| formula | space group | system | functional | remark | result |
|---|---|---|---|---|---|
| α-cristobalite SiO2(101) with a single-silanol density of 4.9 nm⁻² | - | band of the C-C stretch of CH bonded to two C and Zr (the lower in wavenumber of 2 such; one mode per cell) at the reacting site after the step O-SiMe3* + ZrCp(NMe2)3 → O-Zr(C5H5)(NMe2)2* + SiMe3(NMe2) (earlier: SiMe3(NMe2) binds at O-H and loses NMe2 as HNMe2), A_cell = 1.6 nm² | r2SCAN+rVV10 | such values missed their lab check in r2SCAN+rVV10; the product may have lower forms | ω_harm 1148 cm⁻¹; harmonic frequency with H replaced by D 1089 cm⁻¹ |
| Si(001)-(2×1):H surface with SB steps of the rebonded type, bare only at the reaction site | - | reaction Cl* + H* → HCl(g) (recombinative desorption) at two neighbouring rebonded atoms at a step's foot (Si-Cl and Ge-H), lateral cell area of 4.73 nm² | HSE06-D3(BJ)//r2SCAN+rVV10 | not checked against measurements | reaction energy with products at infinite separation 2.86 eV |
| amorphous Ga-Zn-O with Ga:Zn = 1:1 | - | O atom (bonded to 2 Ga and 1 Zn; 3.10 Å from the defect) at interstitial H (charge +1; as a hydroxyl; nearest metals Ga at 2.4 Å, Zn at 2.6 Å, Zn at 2.9 Å, Ga at 3.2 Å and Zn at 3.2 Å) | DFT-r2SCAN | not checked against measurements; a learned potential made the glass; includes a lasting rearrangement of the glass; without the cell's charged background, about 0.2 eV higher per unit of positive charge; with the core hole its sign may differ | initial-state oxygen 1s core-electron binding energy minus its mean value in the film without defects 0.29 eV; initial-state O 1s core-level binding energy shift relative to the same atom in the defect-free structure -0.03 eV |
| the gas-phase dissociative electron attachment e⁻ + MgCp(SiH3) → MgCp + SiH3⁻ | - | - | ωB97M-V//ωB97X-D3(BJ) | not checked against measurements | thermodynamic threshold (T = 0 K) 1.29 eV |
| Ga2O3 in the amorphous state | - | O atom (of a hydroxyl; neighbours Ga at 1.89 Å (which has 4 O), Ga at 2.00 Å (4 O); H at 1.035 Å; 1.03 Å from the defect) at an O vacancy holding two H (charge +2; as one H on metal and a hydroxyl; the missing O was bonded to 3 Ga; nearest metals Ga at 1.8 Å, Ga at 1.8 Å, Ga at 2.3 Å, Ga at 2.9 Å and Ga at 3.3 Å) | DFT-r2SCAN | such values missed their lab check; a learned potential made the glass | ¹⁷O quadrupole coupling C_Q (eQV_zz/h) 5.34 MHz; EFG asymmetry parameter η 0.42 |
| Na2Si2O5 in the amorphous state | - | one triplet O2 molecule, static geometry at the minimum-energy site of one simulation cell, centre 2.37 Å from the closest atom of the guest-free glass, closest contact O···Na = 2.58 Å | r2SCAN+rVV10 | a learned potential made the glass; bonds of the glass change; the search can miss sites where the gas takes an electron or reacts | net charge of the molecule from Bader analysis -0.08 e; ratio of the molecule's spin magnetic moment to its gas-phase value 0.98; intramolecular bond distance 1.228 Å; maximum host-atom displacement 0.60 Å; energy cost of deforming the glass 0.06 eV |
| amorphous HfO2 with 6.7 OH per nm² | - | C atom (bonded to 3 H and O; one of 4 alike) of intact adsorbed Ti(OMe)4, coverage 0.84 per nm² | PBEsol ΔSCF on r2SCAN+rVV10 geometries | not checked against measurements; one small patch, and a learned potential made the glass; a bond of the surface opens | core-level C 1s binding-energy shift (relative to C bonded to 3 H and O in gaseous Ti(OMe)4) -1.40 eV |
| Ti(C6H6)2* → Ti(C6H6)* + C6H6* on C54-TiSi2(111) (Si-terminated) with 5.5 I/nm² preadsorbed | - | lateral cell area: 1.82 nm² | harmonic transition-state theory on optB88-vdW//rev-vdW-DF2 | the same calculation in rev-vdW-DF2 missed its lab check on clean surfaces' barriers; DFT didn't follow the whole path; may be too fast, as any rise to the separated fragments isn't counted | log10 of the forward rate constant in s⁻¹ at 200 °C 10.0; log10 of the forward rate constant in s⁻¹ at 300 °C 10.5; log10 of the forward rate constant in s⁻¹ at 400 °C 10.9; decadic logarithm of the reactive sticking coefficient at 300 °C in the absence of blocking by the layer 0.0 |
| zinc-blende GaAs | F-43m | Si on Ga's site next to a vacancy of Ga, charge -1, spin 1/2, about C1 symmetry, nucleus: Si with 4 As at 2.35 to 2.41 Å, part of the defect, 4.67 Å from the atom with the most spin | DD-PBE0 on HSE06 geometries | - | spin density integrated over the atom's Voronoi cell 0.000 electrons |
| amorphous In-Ga oxide (In:Ga = 1:2) | - | O atom (bonded to 1 In and 2 Ga; 2.40 Å from the defect) at an O vacancy with one H 4.3 Å away (charge +1; as H on metal; the missing O was bonded to 1 In and 2 Ga; the metals nearest to the vacant site are Ga at 1.9 Å, In at 2.0 Å, Ga at 2.3 Å, In at 2.9 Å and Ga at 3.5 Å) | DFT-r2SCAN | such values missed their lab check; a learned potential made the glass | ¹⁷O quadrupole coupling C_Q (eQV_zz/h) 4.71 MHz; EFG asymmetry parameter η 0.55 |
| a free-standing (110) film of 6 cation layers cut from rutile (P42/mnm) TiO2 | - | 2×1 cell, bare, doped with 2 Y for Ti and 1 O vacancy per 38 Å² cell, dopants in the second cation layer | r2SCAN+rVV10 | not checked against measurements | mean effective co-ordination number of yttrium 6.7; average Y–ligand distance in the first coordination shell 2.301 Å; mean Y Bader charge 2.24 e; Y–Y nearest-neighbour separation 4.04 Å; minimum distance between Y and the oxygen vacancy 1.04 Å; mean Δ(bond vector) far from dopants 0.03 Å |
| fluorinated rutile SnO2(110) surface with F coverage of 9.3 nm⁻² | - | reaction Sn* + 4 F* + DME(g) → Sn vacancy + SnF4(DME)(g) (DME = 1,2-dimethoxyethane) at a top Sn atom (originally bonded to 5 O and 1 F), A = 1.29 nm² per surface cell | ωB97M-V//r2SCAN+rVV10 | not checked against measurements; sensitive to the slab's thickness | overall reaction energy per removed atom 4.39 eV |